Task: estimate the rev-vdW-DF2 result for BH2 adsorbate on Rh(211) predosed with 1.7 hfac per square nanometre (1.78 nm² cell, hfac: hexafluoroacetylacetonate) (remark: the layer has a lower arrangement that the search missed; the search may have missed a lower arrangement of the layer).
Answer: shortest bond from adsorbate B to surface Rh 2.08 Å, shortest bond from adsorbate H to surface Rh 1.81 Å and longest B-H bond length within the adsorbate 1.35 Å

Q: What does r2SCAN meta-GGA give for a periodically ordered alloy containing 1 Si_N per 8 N lattice sites in TiN [Fm-3m, cubic] (neutral Ti8N7Si cell of symmetry Fm-3m)?
A: The mean lattice constant a (of the host's cell) is 4.350 Å.